{"compound": "a-InGaZnO4 obtained at a quenching rate of 3 K ps⁻¹", "system": "O atom (bonded to 1 Ga and 2 Zn at 1.88 to 2.02 Å), defect-free, melt-quenched sample 7", "method": "LAK on r²SCAN geometries", "remark": "such values missed their lab check; a learned potential made the glass", "NQCC C_Q for ¹⁷O [MHz]": -4.15}